Q: What does PBE give for monoclinic Pb2SnGeCl8 [P2/m] (remark: doubtful: the cell and its end members may not have kept one structure)?
A: The energy of mixing from PbSnCl4 and PbGeCl4 in the R-3m structure is 2.520 meV/atom.